Simulation summary

- MgO (magnesium oxide), B substitutional on Mg neighboring a Sc substitutional on Mg (B<sub>Mg</sub>–Sc<sub>Mg</sub>), charge -1, spin 1/2, about Cs symmetry, nucleus: Mg with 6 O at 2.05 to 2.12 Å, 3.31 Å from the atom with the most spin: DD-PBE0 on HSE06 geometries (remark: the isotropic part lacks core polarization) isotropic ²⁵Mg hyperfine coupling a -3.55 MHz, axial ²⁵Mg hyperfine coupling b (A∥ = a + 2b) -0.29 MHz
- α-alumina (R-3c), Mg substitutional on Al neighboring a Si substitutional on Al (Mg<sub>Al</sub>–Si<sub>Al</sub>), charge +1, spin 1/2, about C1 symmetry, nucleus: Mg with 6 O at 1.93 to 2.33 Å, part of the defect, 2.33 Å from the atom with the most spin: HSE06 (remark: the isotropic part lacks core polarization) isotropic ²⁵Mg hyperfine coupling a 2.36 MHz, axial ²⁵Mg hyperfine coupling b (A∥ = a + 2b) -0.41 MHz